First-principles data

Task: estimate the r2SCAN + spin-orbit coupling result for free holes in ordered MgSn0.5Si0.5As2 [I-4].
Answer: thermopower at 600 K for a doping level of 1e+18 cm⁻³ 643 μV/K, thermopower at 600 K for a doping level of 1e+19 cm⁻³ 446 μV/K, thermopower at 600 K for a doping level of 1e+20 cm⁻³ 259 μV/K and thermopower at 600 K for a doping level of 1e+21 cm⁻³ 113 μV/K

Q: What does r2SCAN give for MgAl2Se4 [I-4]?
A: The powder SHG coefficient is 8.04 pm/V, the maximum SHG coefficient d for parallel pump and harmonic polarizations is 11.0 pm/V and the Miller's delta is 0.127 pm/V.

Task: estimate the HSE06 result for fresnoite-type Rb2V3O8.
Answer: high-frequency relative permittivity 3.10, refractive index n 1.76, refractive index anisotropy (Δn) 0.198, normal-incidence reflectance below the band gap 0.076 and clamped-ion polarisability 21.9 Å³ per formula unit

Task: estimate the r2SCAN result for Pb2(BO3)Br [P321].
Answer: highest polar longitudinal optical phonon frequency 1272 cm⁻¹

Task: estimate the HSE06 + spin-orbit coupling result for BiGeTe3 [P-31m].
Answer: σ/τ (undoped, 300 K) 0.074 ×10¹⁸ per Ω m s, σ/τ (undoped, 600 K) 0.52 ×10¹⁸ per Ω m s and σ/τ (undoped, 900 K) 1.5 ×10¹⁸ per Ω m s

Task: estimate the HSE06 result for Cr2TiO8 [C2/c].
Answer: high-frequency relative permittivity 3.71, refractive index n 1.93, refractive index anisotropy (Δn) 0.508, normal-incidence reflectance below the band gap 0.100 and clamped-ion polarisability 17.1 Å³ per formula unit

Task: estimate the r2SCAN result for Ca5MgS6 [C2/m].
Answer: Fröhlich electron-phonon coupling parameter for holes 2.15, hole-polaron binding energy Eb 94 meV, hole polaron effective mass 1.4 m0 and mean longitudinal optical phonon energy 42 meV

Q: What does r2SCAN+U and HSE06 give for TaV2O6 [P1]?
A: The frequency of the strongest IR mode is 586 cm⁻¹, the band strength A of the most intense IR absorption is 2234 km/mol, the combined IR intensity of all vibrational modes is 12454 km/mol and the highest polar longitudinal optical phonon frequency is 918 cm⁻¹.